Calculated properties

Q: What does r2SCAN+rVV10 give for methanethiol adsorbed on amorphous Si<sub>3</sub>N<sub>4</sub> surface with 4.3 NH<sub>2</sub> nm⁻² and 4.3 NH nm⁻² (1.16 nm² surface unit cell) (remark: one patch of a glass that a learned potential made; the slab has a lower form)?
A: The dipole moment change per cell upon adsorption (positive end outward = positive) is -0.13 e Å, the vibrational zero-point term in the adsorption energy is 0.04 eV and the harmonic adsorption entropy at 250 °C and 1 bar is -147 J/(mol K).

Task: estimate the r2SCAN+rVV10 result for H2 adsorbed on θ-TaN(0001), with a full layer of NH in the places of the next N (0.89 nm² surface unit cell).
Answer: dipole moment change per cell upon adsorption (positive end outward = positive) 0.00 e Å, Δφ on adsorption 0.02 eV, vibrational zero-point term in the adsorption energy 0.05 eV and harmonic adsorption entropy at 250 °C and 1 bar -71 J/(mol K)

Task: estimate the r2SCAN+rVV10 result for MoCl5 adsorbed on disordered RuO<sub>2</sub> layer on Ru(0001), with 3.8 OH per nm² (a model of ruthenium's native oxide) (1.57 nm² surface unit cell) (remark: includes a change of the surface's moments; includes a rearrangement of the surface; one patch of a glass that a learned potential made).
Answer: dipole moment change per cell upon adsorption (positive end outward = positive) -0.44 e Å, Δφ on adsorption 0.51 eV, vibrational zero-point term in the adsorption energy 0.01 eV and harmonic adsorption entropy at 250 °C and 1 bar -201 J/(mol K)

Q: What does r2SCAN+rVV10 give for H2 adsorbed on a full inhibitor layer of aniline (bound by aniline → C6H6N* + ½ H2; 1.9 per nm²) on bare Ru(0001) (1.57 nm² cell)?
A: The dipole moment change per cell upon adsorption (positive end outward = positive) is 0.02 e Å, the Δφ on adsorption is -0.03 eV, the vibrational zero-point term in the adsorption energy is 0.12 eV and the harmonic adsorption entropy at 250 °C and 1 bar is -116 J/(mol K).

Q: What does r2SCAN+rVV10 give for tetrakis(ethylmethylamido)hafnium adsorbed on clean (001) surface of C54-type TiSi<sub>2</sub> (1.57 nm² surface unit cell) (remark: includes a rearrangement of the surface; the slab has a lower form)?
A: The dipole moment change per cell upon adsorption (positive end outward = positive) is 0.62 e Å, the Δφ on adsorption is -0.74 eV, the vibrational zero-point term in the adsorption energy is 0.09 eV and the harmonic adsorption entropy at 250 °C and 1 bar is -293 J/(mol K).

Task: estimate the r2SCAN+rVV10 result for HfCl4 adsorbed on a-Si<sub>2</sub>N<sub>2</sub>O (NH<sub>2</sub>: 1.7 nm⁻², OH: 3.4 nm⁻², NH: 3.4 nm⁻²) (1.18 nm² surface unit cell) (remark: includes a surface proton's move; one patch of a glass that a learned potential made; the slab has a lower form).
Answer: dipole moment change per cell upon adsorption (positive end outward = positive) -0.82 e Å, vibrational zero-point term in the adsorption energy 0.09 eV and harmonic adsorption entropy at 250 °C and 1 bar -190 J/(mol K)

Task: estimate the r2SCAN+rVV10 result for H2 adsorbed on a full inhibitor layer of (dimethylamino)trimethylsilane (bound by SiMe3(NMe2) + H* → SiC3H9* + C2H7N; 0.7 per nm²) on SiOCH, modeled as methylated amorphous SiO<sub>2</sub> with 2.8 Si-CH<sub>3</sub> and 1.4 OH per nm² (1.45 nm² surface unit cell) (remark: one patch of a glass that a learned potential made; the slab may have a lower form).
Answer: dipole moment change per cell upon adsorption (positive end outward = positive) 0.01 e Å, vibrational zero-point term in the adsorption energy 0.03 eV and harmonic adsorption entropy at 250 °C and 1 bar -44 J/(mol K)

Task: estimate the r2SCAN+rVV10 result for trimethoxy(phenyl)silane adsorbed on amorphous HfO2 with 6.7 OH per nm² (1.19 nm² cell) (remark: includes a surface proton's move; one patch of a glass that a learned potential made).
Answer: dipole moment change per cell upon adsorption (positive end outward = positive) 0.16 e Å, vibrational zero-point term in the adsorption energy 0.07 eV and harmonic adsorption entropy at 250 °C and 1 bar -263 J/(mol K)

Q: What does r2SCAN+rVV10 give for tricarbonyl(2,3-dimethylbutadiene)ruthenium adsorbed on a-MoO<sub>3</sub> surface (4.1 OH nm⁻²) representing the native oxide of molybdenum (1.46 nm² surface unit cell) (remark: an electron probably moves on adsorption; one patch of a glass that a learned potential made)?
A: The dipole moment change per cell upon adsorption (positive end outward = positive) is 0.10 e Å, the vibrational zero-point term in the adsorption energy is 0.03 eV and the harmonic adsorption entropy at 250 °C and 1 bar is -204 J/(mol K).

Q: What does r2SCAN+rVV10 give for 1-hexene adsorbed on clean molybdenum (110) surface (1.12 nm² surface unit cell)?
A: The dipole moment change per cell upon adsorption (positive end outward = positive) is 0.45 e Å, the Δφ on adsorption is -0.75 eV, the vibrational zero-point term in the adsorption energy is -0.10 eV and the harmonic adsorption entropy at 250 °C and 1 bar is -208 J/(mol K).

Q: What does r2SCAN+rVV10 give for tris(acetylacetonato)ruthenium adsorbed on a-WO<sub>3</sub> surface (4.1 OH nm⁻²) representing the native oxide of tungsten (1.46 nm² surface unit cell) (remark: one patch of a glass that a learned potential made)?
A: The dipole moment change per cell upon adsorption (positive end outward = positive) is 0.89 e Å, the vibrational zero-point term in the adsorption energy is 0.03 eV and the harmonic adsorption entropy at 250 °C and 1 bar is -230 J/(mol K).

Task: estimate the r2SCAN+rVV10 result for dicarbonyl(methylcyclopentadienyl)(nitrosyl)molybdenum adsorbed on clean tungsten (110) surface (1.13 nm² surface unit cell) (remark: the adsorbed molecule has a nearly broken bond).
Answer: dipole moment change per cell upon adsorption (positive end outward = positive) 0.56 e Å, Δφ on adsorption -0.90 eV, vibrational zero-point term in the adsorption energy -0.07 eV and harmonic adsorption entropy at 250 °C and 1 bar -263 J/(mol K)

Task: estimate the r2SCAN+rVV10 result for Mo(CO)6 adsorbed on TiN(111), with a full layer of NH in the places of the next N (0.93 nm² cell).
Answer: dipole moment change per cell upon adsorption (positive end outward = positive) -0.28 e Å, Δφ on adsorption 0.53 eV, vibrational zero-point term in the adsorption energy -0.01 eV and harmonic adsorption entropy at 250 °C and 1 bar -161 J/(mol K)

Q: What does r2SCAN+rVV10 give for trimethylamine adsorbed on a-Al<sub>2</sub>O<sub>3</sub> with an OH site density of 7.2 sites/nm² (1.11 nm² surface unit cell) (remark: one patch of a glass that a learned potential made; the slab has a lower form)?
A: The dipole moment change per cell upon adsorption (positive end outward = positive) is 0.35 e Å, the vibrational zero-point term in the adsorption energy is 0.11 eV and the harmonic adsorption entropy at 250 °C and 1 bar is -175 J/(mol K).

Task: estimate the r2SCAN+rVV10 result for SiH4 adsorbed on bare Si0.5Ge0.5(100), with buckled dimers (p(2×2)) (1.22 nm² cell) (remark: one random arrangement of the alloy).
Answer: dipole moment change per cell upon adsorption (positive end outward = positive) 0.24 e Å, vibrational zero-point term in the adsorption energy 0.03 eV and harmonic adsorption entropy at 250 °C and 1 bar -122 J/(mol K)

Q: What does r2SCAN+rVV10 give for bis(cyclopentadienyl)ruthenium adsorbed on AlN(0001) with 0.75 ML NH<sub>2</sub> + 0.25 ML NH<sub>3</sub> on the surface Al atoms (1.00 nm² surface unit cell) (remark: the polar slab has an unscreened field)?
A: The dipole moment change per cell upon adsorption (positive end outward = positive) is -0.10 e Å, the vibrational zero-point term in the adsorption energy is 0.02 eV and the harmonic adsorption entropy at 250 °C and 1 bar is -158 J/(mol K).

Q: What does r2SCAN+rVV10 give for MoO2Cl2 adsorbed on clean platinum (111) surface (1.07 nm² surface unit cell) (remark: its electronic state is in doubt; the adsorbed molecule has a nearly broken bond)?
A: The dipole moment change per cell upon adsorption (positive end outward = positive) is -0.10 e Å, the Δφ on adsorption is 0.18 eV, the vibrational zero-point term in the adsorption energy is 0.01 eV and the harmonic adsorption entropy at 250 °C and 1 bar is -184 J/(mol K).

Task: estimate the r2SCAN+rVV10 result for Si2Cl6 adsorbed on 2×1-reconstructed Si(100) with both atoms of each dimer terminated by one H apiece (1.18 nm² surface unit cell).
Answer: dipole moment change per cell upon adsorption (positive end outward = positive) -0.03 e Å, vibrational zero-point term in the adsorption energy 0.01 eV and harmonic adsorption entropy at 250 °C and 1 bar -177 J/(mol K)

Task: estimate the r2SCAN+rVV10 result for H2O adsorbed on a full inhibitor layer of ethanethiol (bound by EtSH → C2H5S* + ½ H2; 6.1 per nm²) on bare Cu(111) (1.48 nm² cell).
Answer: dipole moment change per cell upon adsorption (positive end outward = positive) -0.32 e Å, Δφ on adsorption 0.39 eV, vibrational zero-point term in the adsorption energy 0.04 eV and harmonic adsorption entropy at 250 °C and 1 bar -89 J/(mol K)

Task: estimate the r2SCAN+rVV10 result for butanethiol adsorbed on a-TiO<sub>2</sub> with an OH site density of 4.1 sites/nm² (1.46 nm² surface unit cell) (remark: one patch of a glass that a learned potential made).
Answer: dipole moment change per cell upon adsorption (positive end outward = positive) 0.23 e Å, vibrational zero-point term in the adsorption energy 0.05 eV and harmonic adsorption entropy at 250 °C and 1 bar -180 J/(mol K)

Q: What does r2SCAN+rVV10 give for tetrakis(dimethylamido)molybdenum adsorbed on wurtzite CoO(0001) with 5.7 bridging OH per nm² (a model of cobalt's native oxide) (1.40 nm² cell) (remark: an electron probably moves on adsorption; includes a rearrangement of the surface)?
A: The dipole moment change per cell upon adsorption (positive end outward = positive) is 0.58 e Å, the vibrational zero-point term in the adsorption energy is 0.10 eV and the harmonic adsorption entropy at 250 °C and 1 bar is -249 J/(mol K).